Mn6Co5Ge (Cmmm) was studied in PBEsol+DMFT, where its largest lasting moment of a d shell in the paramagnet equals 3.113 μB and its largest instantaneous moment of a d shell equals 3.370 μB.
Within PBEsol+DMFT, the (100) face of As2CaFeNi (#119) (6.0 Å thin film) (remark: not the ground state) is found to have a largest lasting moment of a d shell in the paramagnet of 2.046 μB and a largest instantaneous moment of a d shell of 2.407 μB.
A Ni_Te center (site 5 of 5) in In7Te10 (#155) (1 of 20 replaced) was studied in PBEsol+DMFT, where its largest lasting moment of a d shell in the paramagnet equals 0.005 μB and its largest instantaneous moment of a d shell equals 0.486 μB.
The (10-11) face of NTi2 (#162) (9.7 Å thin film) was studied in PBEsol+DMFT, where its largest lasting moment of a d shell in the paramagnet equals 0.336 μB, its largest instantaneous moment of a d shell equals 1.597 μB and its mass enhancement of the quasiparticles equals 1.264.
The (10-10) face of Al4CaIr2Rh (#166) (3.6 Å thin film) was studied in PBEsol+DMFT, where its largest lasting moment of a d shell in the paramagnet equals 0.063 μB, its largest instantaneous moment of a d shell equals 1.081 μB and its mass enhancement of the quasiparticles equals 1.018.
Within PBEsol+DMFT, TiPt5 (Cmmm) is found to have a largest lasting moment of a d shell in the paramagnet of 0.059 μB, a largest instantaneous moment of a d shell of 1.545 μB and a mass enhancement of the quasiparticles of 1.016.
Within PBEsol+DMFT, ordered Hf0.5Ti0.5S0.5Se1.5 (#156) is found to have a largest lasting moment of a d shell in the paramagnet of 0.023 μB and a largest instantaneous moment of a d shell of 1.459 μB.
A Nb_Hf center (site 1 of 2) in Hf3S8Sn (#10) (1 of 6 replaced) was studied in PBEsol+DMFT, where its largest lasting moment of a d shell in the paramagnet equals 0.258 μB and its largest instantaneous moment of a d shell equals 1.636 μB.
Cr substituting for Ag in delafossite AgInO2 (R-3m) (25% Cr) was studied in PBEsol+DMFT, where its largest lasting moment of a d shell in the paramagnet equals 4.712 μB and its largest instantaneous moment of a d shell equals 4.743 μB.
Within PBEsol+DMFT, a Ge_S center in 2H-NbS2 (#194) (25% Ge doping) is found to have a largest lasting moment of a d shell in the paramagnet of 0.101 μB and a largest instantaneous moment of a d shell of 1.714 μB.
V2MnGeN (I4/mcm) was studied in PBEsol+DMFT, where its largest lasting moment of a d shell in the paramagnet equals 2.022 μB and its largest instantaneous moment of a d shell equals 2.699 μB.
Within PBEsol+DMFT, Al4NbZr (#216) is found to have a largest lasting moment of a d shell in the paramagnet of 0.049 μB and a largest instantaneous moment of a d shell of 1.746 μB.
Within PBEsol+DMFT, NbTi3Zn8 (#156) is found to have a largest lasting moment of a d shell in the paramagnet of 0.834 μB and a largest instantaneous moment of a d shell of 1.882 μB.
Within PBEsol+DMFT, tetragonal CuO2Sr is found to have a largest lasting moment of a d shell in the paramagnet of 0.165 μB and a largest instantaneous moment of a d shell of 0.750 μB.
Within PBEsol+DMFT, AlAuC2V4 (#187) is found to have a largest lasting moment of a d shell in the paramagnet of 0.138 μB and a largest instantaneous moment of a d shell of 1.804 μB.
Within PBEsol+DMFT, a Pb_Ga center (site 2 of 2) in Ga2MnO4 (#82) (1 of 10 replaced) is found to have a largest lasting moment of a d shell in the paramagnet of 4.816 μB and a largest instantaneous moment of a d shell of 4.835 μB.
A neutral Mn_In center in Cu4InMn (#186) (cell size N_atoms = 36) was studied in PBEsol+DMFT, where its largest lasting moment of a d shell in the paramagnet equals 3.840 μB and its largest instantaneous moment of a d shell equals 3.930 μB.
CoNbTe2 (#64) was studied in PBEsol+DMFT, where its largest lasting moment of a d shell in the paramagnet equals 0.315 μB, its largest instantaneous moment of a d shell equals 1.738 μB and its mass enhancement of the quasiparticles equals 1.369.
Within PBEsol+DMFT, ordered Hf0.25Ti0.75Zn2 (#156) is found to have a largest lasting moment of a d shell in the paramagnet of 0.940 μB and a largest instantaneous moment of a d shell of 1.908 μB.
A Ba_Sr center in FeN3Sr3 (#176) (1 of 12 replaced) was studied in PBEsol+DMFT, where its largest lasting moment of a d shell in the paramagnet equals 2.239 μB and its largest instantaneous moment of a d shell equals 2.609 μB.
ilmenite NiTiO3 (R-3) was studied in PBEsol+DMFT (remark: not the ground state), where its largest lasting moment of a d shell in the paramagnet equals 1.836 μB and its largest instantaneous moment of a d shell equals 1.883 μB.
Within PBEsol+DMFT, the (11-20) face of AlCCrTa (#187) (4.5 Å thin film) is found to have a largest lasting moment of a d shell in the paramagnet of 0.507 μB, a largest instantaneous moment of a d shell of 1.973 μB and a mass enhancement of the quasiparticles of 1.237.
hexagonal FeGe (P6/mmm) was studied in PBEsol+DMFT, where its largest lasting moment of a d shell in the paramagnet equals 1.014 μB and its largest instantaneous moment of a d shell equals 1.915 μB.
Within PBEsol+DMFT, the (110) face of AlMoTiW (#216) (4.4 Å thin film) is found to have a largest lasting moment of a d shell in the paramagnet of 0.127 μB, a largest instantaneous moment of a d shell of 1.740 μB and a mass enhancement of the quasiparticles of 1.077.
Within PBEsol+DMFT, Mo3Co (Pm-3n) is found to have a largest lasting moment of a d shell in the paramagnet of 0.483 μB and a largest instantaneous moment of a d shell of 1.760 μB.
AgAuBa4N2Rh2 (#139) was studied in PBEsol+DMFT, where its largest lasting moment of a d shell in the paramagnet equals 0.058 μB, its largest instantaneous moment of a d shell equals 1.183 μB and its mass enhancement of the quasiparticles equals 1.041.
Within PBEsol+DMFT, substitutional vanadium on the Fe site (next to 2 Fe and 6 Si) in Fe2Si (#164) (1 of 24 replaced) is found to have a largest lasting moment of a d shell in the paramagnet of 2.269 μB and a largest instantaneous moment of a d shell of 2.549 μB.
Within PBEsol+DMFT, GaTiZnZr (#119) is found to have a largest lasting moment of a d shell in the paramagnet of 0.329 μB, a largest instantaneous moment of a d shell of 1.683 μB and a mass enhancement of the quasiparticles of 1.204.
A S_O center (site 2 of 2) in Ni4O8Sr (#166) (1 of 16 replaced) was studied in PBEsol+DMFT, where its largest lasting moment of a d shell in the paramagnet equals 1.689 μB and its largest instantaneous moment of a d shell equals 1.782 μB.
Within PBEsol+DMFT, Cl2IV (#63) is found to have a largest lasting moment of a d shell in the paramagnet of 2.015 μB and a largest instantaneous moment of a d shell of 2.335 μB.
Heusler AlNbRu2 was studied in PBEsol+DMFT, where its largest lasting moment of a d shell in the paramagnet equals 0.031 μB and its largest instantaneous moment of a d shell equals 1.650 μB.
AgO6Pd3 (#65) was studied in PBEsol+DMFT, where its largest lasting moment of a d shell in the paramagnet equals 0.023 μB, its largest instantaneous moment of a d shell equals 1.137 μB and its mass enhancement of the quasiparticles equals 1.011.